| formula | symmetry | theory | bandgap calculated with spin–orbit coupling (SOC) [eV] |
|---|---|---|---|
| Ta5GaB2 | I4/mcm | r²SCAN | 0.00 |
| Ag4Te3S8 | R-3m | HSE06 | 0.00 |
| CoPt2 intermetallic | Cm | r²SCAN | 0.00 |
| PdAuBi intermetallic | I4mm | HSE06 | 0.00 |
| lithium copper plutonium oxide (LiCuPu2O8) | Cmmm | r²SCAN | 0.00 |
| Mg8Pt2Ga intermetallic | C2/m | r²SCAN | 0.00 |
| SrCa2Pd8Pt intermetallic | R-3m | r²SCAN | 0.00 |
| V2RhPt3 intermetallic | Pmm2 | r²SCAN | 0.00 |
| ScTiPdPt | F-43m | r²SCAN | 0.00 |
| barium hafnium oxide (BaHf15O31) | P1 | HSE06 | 4.91 |
| strontium tin antimonide (SrSn2Sb) | P4/mmm | r2SCAN+rVV10 | 0.00 |
| Ca2IrPd3Ge4 | P-4m2 | r²SCAN | 0.00 |